Computed values

Compound, Symmetry, Method, Result, observed
CdS, "P3m1, no. 156", DFT-r2SCAN, computed smallest direct gap 1.545 eV, CdS (P63mc): band gap = 2.4 eV (bulk)
CsKInBi, "R3m, no. 160", DFT-HSE06, computed smallest direct gap 0.970 eV; hole mass (harmonic mean over directions) 0.573 m_e, -